Relaxed structures from a DFT study of Si on C's site at the Si core of the basal 90° Shockley partial in SiC (P63mc)

They can include metastable forms and reference structures, such as a clean host or a free molecule. Learned potentials proposed many of the starting structures, and made any amorphous part.

The defect in the dipole's cell (C447Si449), relaxed in r2SCAN:
896
Lattice="19.5304 -20.1947 -1.4829 17.7455 20.1947 1.5496 0 0 12.3107" pbc="T T T"
C 7.011 -2.976 -0.084
Si 5.333 -2.251 -0.104
C 19.107 -17.97 -0.038
Si 20.905 -17.345 -0.037
C 20.991 -15.451 -0.012
C 15.708 -15.422 -0.017
Si 17.48 -14.801 -0.011
Si 22.782 -14.827 -0.005
C 17.509 -12.907 0.012
C 22.819 -12.922 0.022
Si 15.746 -12.274 0.013
Si 21.047 -12.286 0.02
Si 26.39 -12.316 0.046
C 10.429 -10.421 0.024
C 15.74 -10.393 0.033
C 21.055 -10.391 0.04
Si 13.968 -9.769 0.033
Si 19.275 -9.759 0.041
Si 24.62 -9.75 0.049
C 8.648 -7.945 0.005
Si 10.42 -7.35 0.038
C 31.815 -5.324 0.027
Si 6.934 -4.848 -0.033
Si 28.18 -4.585 0.035
C 33.738 -2.815 -0.009
C 28.171 -2.614 -0.002
Si 31.969 -2.156 -0.024
C 26.4 -10.398 0.052
C 13.944 -7.892 0.052
C 19.252 -7.863 0.061
C 24.616 -7.833 0.065
C 29.973 -7.829 0.052
Si 15.699 -7.254 0.061
Si 21.023 -7.231 0.067
Si 26.4 -7.182 0.066
C 10.412 -5.502 0.062
C 15.646 -5.371 0.086
C 20.968 -5.34 0.089
C 26.384 -5.262 0.081
Si 12.139 -4.815 0.086
Si 17.393 -4.725 0.092
Si 22.738 -4.695 0.096
C 12.084 -2.931 0.134
C 17.277 -2.834 0.117
C 22.62 -2.801 0.126
Si 15.481 -2.217 0.126
Si 20.792 -2.187 0.121
Si 26.224 -2.091 0.128
C 20.573 -0.304 0.14
Si 18.766 0.323 0.131
Si 10.32 -2.404 0.157
C 15.253 -0.333 0.154
Si 13.426 0.28 0.2
Si 24.043 0.366 0.194
C 25.838 -0.241 0.293
C 9.896 -0.571 0.453
C 8.309 -0.556 1.1
C 29.616 -0.215 1.302
C 4.437 -2.873 1.447
Si 7.89 -2.388 1.442
Si 2.713 -2.212 1.449
C 2.932 -0.317 1.409
Si 4.76 0.294 1.363
Si 31.407 0.379 1.423
C 4.94 2.184 1.428
Si 6.779 2.768 1.437
Si 18.251 -17.333 1.504
C 23.661 -15.471 1.53
C 18.341 -15.441 1.527
Si 20.12 -14.812 1.531
Si 7.765 -7.345 1.538
C 7.779 -5.489 1.521
C 31.002 -2.769 1.529
Si 34.671 -2.187 1.523
Si 29.21 -2.07 1.499
C 34.881 -0.293 1.486
Si 36.685 0.333 1.497
C 31.589 2.272 1.496
Si 28.166 2.736 1.504
Si 33.366 2.882 1.509
C 6.822 4.676 1.493
Si 28.183 4.854 1.54
Si 30.205 5.527 1.534
Si 10.429 10.435 1.544
C 15.799 12.308 1.53
C 21.096 12.287 1.533
Si 17.583 12.932 1.527
Si 22.867 12.895 1.535
Si 12.243 12.969 1.528
C 17.644 14.824 1.505
C 22.907 14.77 1.511
Si 14.1 15.482 1.502
Si 19.434 15.453 1.5
C 19.555 17.35 1.468
Si 17.812 17.995 1.468
Si 14.884 -14.778 1.553
C 14.873 -12.891 1.555
C 20.158 -12.913 1.555
C 25.491 -12.946 1.577
Si 18.391 -12.282 1.556
Si 23.716 -12.296 1.567
Si 13.113 -12.243 1.561
C 13.096 -10.384 1.575
C 18.392 -10.393 1.575
C 23.727 -10.39 1.583
Si 11.315 -9.8 1.566
Si 16.617 -9.762 1.577
Si 21.944 -9.755 1.583
Si 27.292 -9.75 1.594
C 11.302 -7.939 1.576
C 16.59 -7.872 1.597
C 21.929 -7.852 1.602
C 27.296 -7.822 1.602
Si 13.055 -7.293 1.593
Si 18.354 -7.241 1.603
Si 23.707 -7.212 1.607
Si 29.08 -7.176 1.59
C 13.019 -5.42 1.621
C 18.296 -5.354 1.626
C 23.665 -5.314 1.628
C 29.094 -5.243 1.577
Si 9.542 -4.913 1.602
Si 14.753 -4.749 1.63
Si 20.054 -4.714 1.632
Si 25.445 -4.653 1.631
Si 30.927 -4.669 1.563
C 10.509 2.086 1.649
C 21.242 2.23 1.647
C 26.375 2.319 1.643
Si 12.302 2.769 1.648
Si 17.695 2.838 1.641
Si 22.98 2.878 1.647
C 12.235 4.672 1.605
C 17.607 4.726 1.612
C 22.908 4.764 1.612
Si 8.627 5.287 1.561
Si 14.017 5.331 1.604
Si 19.37 5.366 1.608
Si 24.649 5.442 1.597
C 8.637 7.218 1.555
C 13.989 7.239 1.579
C 19.334 7.259 1.584
C 24.642 7.314 1.578
C 30.003 7.38 1.558
Si 12.203 7.863 1.57
Si 17.554 7.88 1.579
Si 22.862 7.9 1.58
Si 28.18 7.904 1.561
C 12.206 9.776 1.551
C 17.547 9.771 1.557
C 22.85 9.773 1.563
Si 15.774 10.407 1.551
Si 21.083 10.4 1.556
Si 26.396 10.387 1.566
C 9.557 -3.083 1.667
C 14.651 -2.857 1.663
C 19.934 -2.821 1.657
C 25.351 -2.755 1.669
Si 12.867 -2.258 1.683
Si 18.125 -2.2 1.657
Si 23.486 -2.16 1.67
C 17.917 -0.316 1.671
C 23.215 -0.281 1.72
Si 16.104 0.31 1.684
Si 21.414 0.338 1.683
C 15.934 2.202 1.651
C 12.576 -0.375 1.765
Si 10.704 0.187 1.893
Si 26.592 0.493 1.894
Si 7.492 0.209 2.747
Si 28.836 0.483 2.838
C 5.62 -0.358 2.873
C 19.108 -17.971 3.04
Si 20.906 -17.345 3.04
Si 6.934 -4.848 3.045
C 7.011 -2.976 2.993
Si 5.333 -2.251 2.973
C 32.237 -0.268 2.975
Si 2.075 0.321 2.956
Si 34.037 0.347 3.019
C 7.686 2.106 2.967
C 2.244 2.213 2.979
C 34.21 2.238 3.046
Si 4.058 2.826 2.975
Si 30.773 2.933 3.046
Si 5.933 5.332 3.033
C 14.977 14.839 3.044
C 20.288 14.81 3.044
Si 22.069 15.426 3.041
Si 16.779 15.465 3.039
C 16.896 17.362 3.013
C 20.992 -15.451 3.066
C 15.726 -15.429 3.079
Si 17.487 -14.802 3.076
Si 22.783 -14.827 3.073
C 17.51 -12.907 3.093
C 22.819 -12.922 3.1
Si 15.748 -12.271 3.096
Si 21.047 -12.286 3.098
Si 26.391 -12.316 3.123
C 10.432 -10.393 3.11
C 15.741 -10.391 3.113
C 21.055 -10.391 3.118
C 26.4 -10.398 3.129
Si 13.969 -9.766 3.116
Si 19.276 -9.759 3.118
Si 24.62 -9.75 3.127
C 8.647 -7.942 3.084
C 13.944 -7.89 3.132
C 19.252 -7.863 3.139
C 24.616 -7.833 3.143
C 29.973 -7.83 3.129
Si 10.421 -7.35 3.116
Si 15.699 -7.253 3.139
Si 21.024 -7.231 3.144
Si 26.4 -7.182 3.145
C 10.412 -5.502 3.14
C 31.815 -5.325 3.104
Si 28.18 -4.585 3.115
C 33.738 -2.815 3.068
C 28.17 -2.614 3.083
Si 31.969 -2.157 3.054
C 29.025 2.318 3.077
Si 9.544 2.693 3.139
C 9.528 4.626 3.118
C 14.931 4.71 3.149
C 30.885 4.811 3.112
Si 11.319 5.296 3.133
Si 16.703 5.353 3.146
Si 22.016 5.383 3.148
C 11.31 7.219 3.111
C 16.667 7.252 3.121
C 21.989 7.271 3.123
C 27.27 7.386 3.139
Si 9.531 7.864 3.095
Si 14.882 7.872 3.115
Si 20.213 7.886 3.119
Si 25.498 7.943 3.123
C 9.537 9.786 3.083
C 14.88 9.771 3.093
C 20.203 9.77 3.099
C 25.499 9.796 3.108
Si 13.104 10.414 3.087
Si 18.434 10.405 3.092
Si 23.728 10.399 3.099
C 13.127 12.324 3.069
C 18.455 12.3 3.07
C 23.734 12.27 3.079
Si 14.919 12.942 3.065
Si 20.231 12.921 3.068
C 15.646 -5.371 3.164
C 20.969 -5.339 3.167
C 26.383 -5.263 3.16
Si 12.139 -4.814 3.163
Si 17.393 -4.725 3.17
Si 22.738 -4.695 3.174
C 12.084 -2.93 3.211
C 17.277 -2.833 3.194
C 22.62 -2.801 3.204
Si 10.32 -2.404 3.235
Si 15.481 -2.217 3.204
Si 20.792 -2.187 3.198
Si 26.22 -2.094 3.217
C 15.253 -0.332 3.231
C 20.573 -0.304 3.218
Si 18.766 0.323 3.208
C 13.242 2.171 3.2
C 18.599 2.215 3.185
C 23.853 2.257 3.197
Si 15.015 2.818 3.185
Si 20.349 2.851 3.182
Si 25.557 2.965 3.183
C 20.264 4.738 3.152
C 25.468 4.831 3.176
Si 13.426 0.28 3.277
Si 24.035 0.365 3.277
Si 27.173 5.544 3.3
C 25.822 -0.247 3.392
C 9.896 -0.571 3.53
C 8.309 -0.556 4.178
C 29.638 -0.237 4.4
Si 4.76 0.294 4.44
C 4.437 -2.873 4.524
Si 7.89 -2.388 4.519
Si 2.714 -2.212 4.526
C 2.932 -0.317 4.486
Si 31.418 0.375 4.506
C 4.94 2.184 4.505
Si 6.779 2.768 4.514
C 19.555 17.35 4.545
Si 17.812 17.995 4.546
C 18.008 19.891 4.518
Si 18.254 -17.334 4.583
C 23.663 -15.471 4.607
C 18.347 -15.443 4.608
Si 14.845 -14.778 4.606
Si 20.123 -14.812 4.611
C 14.862 -12.893 4.626
C 20.159 -12.913 4.633
Si 13.095 -12.267 4.628
Si 18.391 -12.281 4.634
Si 23.716 -12.296 4.644
C 13.092 -10.399 4.647
Si 11.318 -9.792 4.648
Si 7.765 -7.344 4.616
C 7.779 -5.489 4.599
Si 30.929 -4.671 4.641
C 31.006 -2.776 4.608
Si 34.671 -2.188 4.601
Si 29.215 -2.077 4.587
C 34.882 -0.294 4.563
Si 36.686 0.332 4.575
C 31.595 2.267 4.577
Si 33.37 2.878 4.591
Si 28.162 3.011 4.604
C 6.822 4.676 4.571
Si 8.628 5.287 4.638
Si 29.953 5.46 4.62
C 8.637 7.218 4.633
C 29.954 7.332 4.632
Si 12.202 7.863 4.647
C 12.205 9.776 4.628
C 17.547 9.771 4.635
C 22.85 9.773 4.641
Si 10.429 10.435 4.621
Si 15.774 10.407 4.629
Si 21.083 10.401 4.635
Si 26.395 10.392 4.646
C 15.799 12.308 4.607
C 21.097 12.287 4.611
Si 17.583 12.932 4.604
Si 22.868 12.893 4.613
Si 12.243 12.969 4.605
C 17.644 14.824 4.582
C 22.907 14.768 4.589
Si 14.1 15.481 4.58
Si 19.434 15.453 4.577
C 25.491 -12.946 4.654
C 18.393 -10.392 4.654
C 23.727 -10.39 4.661
Si 16.619 -9.761 4.655
Si 21.945 -9.755 4.661
Si 27.292 -9.75 4.672
C 11.305 -7.933 4.657
C 16.591 -7.872 4.675
C 21.929 -7.852 4.68
C 27.296 -7.823 4.68
Si 13.057 -7.289 4.672
Si 18.354 -7.241 4.681
Si 23.707 -7.213 4.685
Si 29.08 -7.177 4.668
C 13.02 -5.417 4.699
C 18.296 -5.353 4.704
C 23.664 -5.315 4.706
C 29.094 -5.244 4.655
Si 9.541 -4.912 4.68
Si 14.753 -4.748 4.708
Si 20.054 -4.713 4.71
Si 25.445 -4.654 4.712
C 9.557 -3.083 4.745
C 14.652 -2.856 4.74
C 19.933 -2.821 4.734
Si 18.125 -2.2 4.735
Si 23.485 -2.16 4.749
C 17.917 -0.316 4.749
C 10.509 2.086 4.726
C 15.933 2.202 4.729
C 21.237 2.227 4.727
C 26.424 2.386 4.719
Si 12.302 2.769 4.726
Si 17.695 2.837 4.719
Si 22.973 2.876 4.729
C 12.234 4.672 4.682
C 17.606 4.726 4.69
C 22.882 4.76 4.705
C 28.18 4.866 4.689
Si 14.017 5.331 4.681
Si 19.369 5.366 4.687
Si 24.61 5.433 4.7
C 13.989 7.239 4.657
C 19.333 7.259 4.662
C 24.627 7.307 4.662
Si 17.553 7.88 4.657
Si 22.856 7.901 4.661
Si 28.18 7.951 4.658
C 25.348 -2.758 4.752
Si 12.867 -2.257 4.76
C 12.576 -0.375 4.843
C 23.211 -0.282 4.803
Si 16.104 0.31 4.761
Si 21.411 0.337 4.763
Si 10.704 0.187 4.97
Si 26.622 0.538 4.955
Si 7.492 0.209 5.824
Si 28.838 0.535 5.879
C 5.62 -0.358 5.951
Si 2.075 0.321 6.034
C 7.686 2.106 6.045
C 19.112 -17.972 6.117
Si 20.908 -17.346 6.118
C 20.997 -15.452 6.143
C 15.701 -15.426 6.138
Si 17.475 -14.802 6.144
Si 6.934 -4.848 6.122
C 7.011 -2.975 6.071
C 33.74 -2.816 6.147
Si 5.333 -2.251 6.051
Si 31.971 -2.158 6.132
C 32.245 -0.271 6.056
Si 34.042 0.344 6.099
C 2.245 2.213 6.057
C 34.215 2.234 6.125
C 29.012 2.384 6.117
Si 4.059 2.826 6.052
Si 30.771 2.94 6.119
C 30.821 4.817 6.149
Si 5.934 5.332 6.111
C 13.126 12.325 6.147
C 18.455 12.3 6.147
Si 14.919 12.942 6.143
Si 20.231 12.921 6.146
C 14.977 14.838 6.122
C 20.288 14.809 6.121
Si 22.069 15.425 6.118
Si 16.779 15.465 6.117
C 16.897 17.362 6.09
Si 22.785 -14.827 6.15
C 17.505 -12.907 6.167
C 22.82 -12.922 6.177
Si 15.742 -12.274 6.168
Si 21.049 -12.286 6.175
Si 26.391 -12.316 6.201
C 10.431 -10.406 6.179
C 15.741 -10.394 6.188
C 21.056 -10.391 6.195
C 26.4 -10.399 6.207
Si 13.968 -9.774 6.188
Si 19.277 -9.758 6.196
Si 24.621 -9.75 6.205
C 8.648 -7.945 6.161
C 13.944 -7.895 6.207
C 19.253 -7.862 6.216
C 24.616 -7.834 6.221
C 29.973 -7.83 6.207
Si 10.421 -7.347 6.193
Si 15.699 -7.255 6.216
Si 21.024 -7.231 6.222
Si 26.4 -7.183 6.223
C 10.411 -5.5 6.218
C 15.645 -5.372 6.242
C 20.968 -5.339 6.244
C 26.384 -5.264 6.238
C 31.815 -5.324 6.183
Si 12.139 -4.813 6.241
Si 17.393 -4.725 6.247
Si 28.18 -4.585 6.193
C 28.169 -2.616 6.16
Si 9.544 2.693 6.217
C 9.528 4.626 6.196
C 14.929 4.71 6.227
C 20.256 4.738 6.234
C 25.533 4.835 6.221
Si 11.319 5.296 6.211
Si 16.701 5.353 6.223
Si 22.004 5.384 6.232
Si 27.298 5.467 6.202
C 11.31 7.219 6.188
C 16.666 7.252 6.198
C 21.984 7.271 6.203
C 27.291 7.332 6.185
Si 9.531 7.864 6.172
Si 14.881 7.872 6.192
Si 20.21 7.886 6.198
Si 25.513 7.918 6.194
C 9.537 9.786 6.161
C 14.88 9.771 6.171
C 20.202 9.77 6.177
C 25.509 9.779 6.184
Si 13.103 10.414 6.165
Si 18.434 10.405 6.17
Si 23.734 10.391 6.177
C 23.738 12.264 6.157
Si 22.737 -4.695 6.252
C 12.083 -2.929 6.289
C 17.277 -2.834 6.272
C 22.618 -2.802 6.283
Si 10.32 -2.404 6.312
Si 15.481 -2.216 6.281
Si 20.791 -2.188 6.277
Si 26.225 -2.082 6.289
C 15.253 -0.332 6.309
C 20.57 -0.305 6.297
Si 18.765 0.323 6.287
C 13.242 2.171 6.278
C 18.597 2.214 6.263
C 23.861 2.26 6.271
Si 15.015 2.818 6.262
Si 20.347 2.852 6.261
Si 25.564 2.971 6.256
Si 13.426 0.28 6.355
Si 24.045 0.368 6.352
C 25.843 -0.223 6.456
C 9.896 -0.571 6.608
C 8.309 -0.556 7.256
C 29.622 -0.205 7.453
Si 4.76 0.294 7.518
C 4.437 -2.873 7.602
Si 7.89 -2.388 7.597
Si 2.713 -2.213 7.604
C 2.932 -0.317 7.564
C 34.887 -0.296 7.641
Si 31.414 0.38 7.577
C 4.94 2.184 7.583
C 31.592 2.271 7.649
Si 6.779 2.768 7.593
C 6.822 4.676 7.649
C 19.556 17.35 7.623
Si 17.812 17.995 7.623
C 18.01 19.89 7.595
Si 18.254 -17.334 7.657
C 23.663 -15.471 7.686
C 18.347 -15.442 7.674
Si 14.845 -14.777 7.678
Si 20.124 -14.812 7.682
C 14.862 -12.892 7.703
C 20.159 -12.913 7.708
C 25.491 -12.946 7.732
Si 13.095 -12.267 7.705
Si 18.391 -12.281 7.708
Si 23.716 -12.296 7.722
C 13.092 -10.399 7.721
C 18.393 -10.392 7.729
C 23.727 -10.39 7.739
Si 11.319 -9.792 7.717
Si 16.619 -9.761 7.73
Si 21.945 -9.755 7.739
Si 27.292 -9.75 7.75
C 11.305 -7.933 7.73
Si 7.765 -7.344 7.693
Si 13.057 -7.289 7.746
Si 29.081 -7.177 7.745
C 7.779 -5.489 7.676
C 29.094 -5.244 7.732
Si 30.926 -4.667 7.718
C 31.001 -2.767 7.684
Si 34.673 -2.189 7.678
Si 29.21 -2.061 7.654
Si 36.689 0.331 7.653
Si 33.367 2.879 7.663
Si 28.17 3.012 7.677
C 28.183 4.861 7.695
Si 8.628 5.287 7.716
Si 29.953 5.45 7.692
C 8.637 7.218 7.71
C 13.989 7.239 7.735
C 19.33 7.259 7.739
C 24.633 7.304 7.734
C 29.955 7.322 7.713
Si 12.202 7.863 7.725
Si 17.551 7.881 7.734
Si 22.86 7.899 7.735
Si 28.181 7.931 7.718
C 12.205 9.775 7.706
C 17.546 9.772 7.712
C 22.852 9.771 7.718
Si 10.429 10.435 7.699
Si 15.773 10.407 7.706
Si 21.084 10.4 7.711
Si 26.397 10.387 7.721
C 15.798 12.308 7.685
C 21.097 12.286 7.689
Si 17.582 12.932 7.682
Si 22.869 12.891 7.69
Si 12.243 12.969 7.684
C 17.644 14.824 7.66
C 22.907 14.767 7.666
Si 14.101 15.481 7.658
Si 19.434 15.453 7.655
C 16.591 -7.872 7.751
C 21.929 -7.851 7.758
C 27.297 -7.824 7.757
Si 18.354 -7.241 7.758
Si 23.708 -7.212 7.763
C 13.02 -5.417 7.775
C 18.296 -5.354 7.782
C 23.665 -5.313 7.784
Si 9.541 -4.912 7.758
Si 14.753 -4.748 7.785
Si 20.054 -4.714 7.788
Si 25.445 -4.65 7.787
C 9.557 -3.083 7.823
C 14.652 -2.856 7.818
C 19.933 -2.821 7.812
C 25.35 -2.75 7.824
Si 12.867 -2.257 7.838
Si 18.124 -2.201 7.812
Si 23.485 -2.159 7.825
C 17.916 -0.316 7.827
Si 16.103 0.31 7.839
Si 21.414 0.338 7.838
C 10.509 2.086 7.804
C 15.932 2.202 7.807
C 21.242 2.229 7.803
C 26.43 2.388 7.796
Si 12.302 2.769 7.803
Si 17.693 2.837 7.797
Si 22.979 2.878 7.803
C 12.234 4.672 7.76
C 17.601 4.726 7.768
C 22.905 4.763 7.767
Si 14.017 5.331 7.759
Si 19.361 5.366 7.764
Si 24.647 5.433 7.754
C 12.576 -0.375 7.92
C 23.216 -0.28 7.876
Si 10.704 0.187 8.048
Si 26.622 0.54 8.038
Si 7.492 0.209 8.902
C 5.62 -0.358 9.029
Si 28.836 0.536 8.955
C 7.011 -2.976 9.149
Si 5.333 -2.251 9.128
C 32.245 -0.27 9.126
Si 2.075 0.321 9.112
C 7.686 2.106 9.122
C 2.245 2.213 9.135
Si 4.059 2.826 9.13
C 19.108 -17.971 9.195
Si 20.906 -17.345 9.196
C 20.992 -15.451 9.22
C 15.727 -15.428 9.197
Si 17.488 -14.801 9.213
Si 22.783 -14.827 9.228
C 17.51 -12.906 9.242
Si 15.748 -12.271 9.241
C 10.433 -10.393 9.248
C 8.647 -7.942 9.237
Si 6.934 -4.848 9.2
C 33.739 -2.816 9.223
C 28.168 -2.615 9.23
Si 31.971 -2.157 9.208
Si 34.042 0.345 9.172
C 34.216 2.235 9.197
C 29.015 2.383 9.19
Si 30.773 2.94 9.195
C 30.822 4.816 9.223
Si 5.934 5.332 9.189
Si 27.298 5.466 9.209
C 27.291 7.331 9.247
C 9.537 9.786 9.239
C 14.88 9.771 9.249
Si 13.104 10.414 9.242
Si 18.434 10.405 9.247
C 13.127 12.324 9.225
C 18.455 12.3 9.225
C 23.738 12.264 9.234
Si 14.919 12.942 9.221
Si 20.231 12.921 9.223
C 14.977 14.838 9.2
C 20.288 14.809 9.199
Si 22.069 15.425 9.195
Si 16.779 15.464 9.195
C 16.898 17.361 9.168
C 22.819 -12.922 9.255
Si 21.047 -12.286 9.252
Si 26.391 -12.316 9.279
C 15.741 -10.391 9.263
C 21.055 -10.391 9.273
C 26.4 -10.399 9.285
Si 13.969 -9.766 9.26
Si 19.276 -9.759 9.273
Si 24.62 -9.75 9.282
C 13.944 -7.89 9.282
C 19.252 -7.863 9.294
C 24.616 -7.833 9.298
C 29.974 -7.83 9.285
Si 10.421 -7.35 9.271
Si 15.699 -7.253 9.293
Si 21.024 -7.231 9.3
Si 26.4 -7.183 9.299
C 10.412 -5.502 9.295
C 15.646 -5.371 9.319
C 20.968 -5.339 9.322
C 26.383 -5.263 9.313
C 31.815 -5.324 9.259
Si 12.139 -4.814 9.318
Si 17.393 -4.725 9.325
Si 22.737 -4.695 9.329
Si 28.179 -4.585 9.268
C 17.277 -2.833 9.35
C 18.597 2.214 9.339
C 23.862 2.26 9.347
Si 9.544 2.693 9.295
Si 15.015 2.818 9.34
Si 20.347 2.851 9.335
Si 25.567 2.971 9.332
C 9.528 4.626 9.274
C 14.929 4.71 9.305
C 20.255 4.738 9.303
C 25.534 4.835 9.288
Si 11.319 5.296 9.289
Si 16.701 5.353 9.302
Si 22.004 5.384 9.294
C 11.31 7.219 9.266
C 16.666 7.252 9.277
C 21.983 7.271 9.276
Si 9.531 7.864 9.25
Si 14.881 7.872 9.271
Si 20.21 7.886 9.274
Si 25.513 7.917 9.266
C 20.202 9.77 9.253
C 25.509 9.779 9.261
Si 23.734 10.391 9.254
C 12.084 -2.93 9.367
C 22.619 -2.801 9.359
Si 10.32 -2.404 9.39
Si 15.481 -2.217 9.359
Si 20.791 -2.188 9.353
Si 26.224 -2.082 9.364
C 15.253 -0.332 9.387
C 20.572 -0.305 9.373
Si 13.426 0.28 9.433
Si 18.765 0.323 9.363
Si 24.043 0.368 9.429
C 13.242 2.171 9.356
C 25.838 -0.225 9.532
C 9.896 -0.571 9.686
C 8.309 -0.556 10.333
C 29.637 -0.233 10.508
C 2.932 -0.317 10.642
Si 4.76 0.294 10.596
Si 31.418 0.377 10.648
Si 18.251 -17.333 10.736
Si 14.886 -14.777 10.73
C 4.437 -2.873 10.679
Si 7.89 -2.388 10.675
Si 2.714 -2.212 10.682
Si 29.215 -2.075 10.722
C 34.882 -0.293 10.719
Si 36.686 0.332 10.731
C 4.94 2.184 10.661
C 31.599 2.268 10.721
Si 6.779 2.768 10.67
Si 33.373 2.879 10.735
Si 28.171 3.008 10.748
C 6.822 4.676 10.727
C 28.184 4.862 10.7
C 17.644 14.824 10.738
C 22.907 14.768 10.743
Si 14.101 15.481 10.735
Si 19.435 15.453 10.733
C 19.556 17.35 10.701
Si 17.812 17.995 10.701
C 18.01 19.89 10.674
C 23.661 -15.471 10.763
C 18.341 -15.441 10.756
Si 20.121 -14.812 10.763
C 14.873 -12.891 10.775
C 20.158 -12.913 10.787
C 25.491 -12.946 10.81
Si 18.391 -12.281 10.787
Si 23.716 -12.296 10.8
Si 13.112 -12.243 10.772
C 13.096 -10.384 10.793
C 18.392 -10.392 10.808
C 23.727 -10.39 10.816
Si 11.315 -9.8 10.799
Si 16.617 -9.761 10.808
Si 21.944 -9.755 10.816
Si 27.292 -9.75 10.827
C 11.302 -7.938 10.811
C 16.59 -7.872 10.829
C 21.929 -7.852 10.835
C 27.296 -7.823 10.835
Si 7.765 -7.345 10.771
Si 13.055 -7.292 10.825
Si 18.354 -7.241 10.836
Si 23.707 -7.212 10.84
Si 29.08 -7.176 10.822
C 7.779 -5.489 10.754
C 29.094 -5.243 10.809
Si 9.542 -4.913 10.835
Si 30.928 -4.67 10.796
C 31.006 -2.773 10.761
Si 34.671 -2.188 10.756
C 12.234 4.672 10.838
C 17.606 4.726 10.845
C 22.881 4.76 10.829
Si 8.628 5.287 10.794
Si 14.017 5.331 10.838
Si 19.368 5.366 10.841
Si 24.61 5.433 10.808
Si 29.956 5.459 10.764
C 8.637 7.218 10.788
C 13.989 7.239 10.813
C 19.333 7.259 10.817
C 24.627 7.306 10.805
C 29.953 7.331 10.794
Si 12.202 7.863 10.803
Si 17.553 7.88 10.812
Si 22.856 7.901 10.81
Si 28.18 7.952 10.777
C 12.206 9.775 10.784
C 17.547 9.771 10.79
C 22.85 9.773 10.795
Si 10.429 10.435 10.777
Si 15.774 10.407 10.784
Si 21.083 10.401 10.788
Si 26.395 10.391 10.797
C 15.799 12.308 10.763
C 21.096 12.287 10.766
Si 17.583 12.932 10.76
Si 22.868 12.893 10.767
Si 12.243 12.969 10.761
C 13.019 -5.42 10.853
C 18.296 -5.354 10.859
C 23.665 -5.314 10.861
Si 14.753 -4.749 10.863
Si 20.054 -4.714 10.865
Si 25.445 -4.652 10.863
C 9.557 -3.083 10.9
C 14.651 -2.857 10.896
C 19.933 -2.821 10.89
C 25.349 -2.755 10.898
Si 12.867 -2.258 10.916
Si 18.125 -2.2 10.89
Si 23.485 -2.16 10.902
C 17.917 -0.316 10.904
Si 16.104 0.31 10.917
Si 21.413 0.337 10.915
C 10.509 2.086 10.882
C 15.933 2.202 10.884
C 21.238 2.227 10.879
C 26.432 2.384 10.875
Si 12.302 2.769 10.881
Si 17.695 2.837 10.874
Si 22.973 2.876 10.876
C 12.576 -0.375 10.998
C 23.215 -0.281 10.953
Si 10.704 0.187 11.126
Si 26.623 0.531 11.112
Si 7.492 0.208 11.98
Si 28.847 0.49 12.001
C 5.62 -0.358 12.107
Si 27.176 5.544 12.109
C 32.236 -0.267 12.208
Si 2.075 0.321 12.19
C 7.686 2.106 12.2
C 2.244 2.213 12.213
C 29.041 2.313 12.224
Si 4.058 2.826 12.208
C 16.897 17.362 12.246
Si 34.037 0.347 12.252
C 34.21 2.239 12.278
Si 30.782 2.934 12.268
C 25.47 4.832 12.334
C 30.888 4.812 12.258
Si 5.933 5.332 12.267
C 11.309 7.219 12.344
C 27.268 7.388 12.292
Si 9.531 7.864 12.328
Si 14.882 7.872 12.348
Si 25.498 7.943 12.336
C 9.537 9.786 12.316
C 14.88 9.771 12.326
C 20.203 9.77 12.331
C 25.499 9.796 12.338
Si 13.104 10.414 12.32
Si 18.434 10.405 12.325
Si 23.728 10.399 12.332
C 13.127 12.325 12.302
C 18.455 12.3 12.302
C 23.734 12.27 12.312
Si 14.919 12.942 12.298
Si 20.231 12.921 12.301
C 14.977 14.838 12.278
C 20.288 14.809 12.277
Si 22.069 15.426 12.273
Si 16.779 15.465 12.272
C 13.242 2.171 12.433
C 18.599 2.215 12.418
C 23.854 2.258 12.42
Si 9.544 2.693 12.372
Si 15.016 2.818 12.418
Si 20.349 2.851 12.414
Si 25.558 2.966 12.405
C 9.528 4.626 12.352
C 14.931 4.71 12.383
C 20.263 4.738 12.385
Si 11.319 5.296 12.367
Si 16.703 5.353 12.379
Si 22.016 5.383 12.377
C 16.667 7.252 12.354
C 21.989 7.27 12.355
Si 20.213 7.886 12.353
C 18.008 19.891 13.752
